DFT results

one H atom in Ti(0001) (substitutional site, top surface layer), vacancy formation included, H at the side of the vacancy | rev-vdW-DF2 (remark: magnetic, but relaxed without spin; metastable, as the impurity lies lower away from the site) | height of H above the clean surface's top atoms: -1.06 Å | displacement of H from the lattice site: 2.02 Å | distance from H to the nearest Ti: 1.96 Å | Bader charge of H: -0.70 e | largest displacement of a host atom: 0.16 Å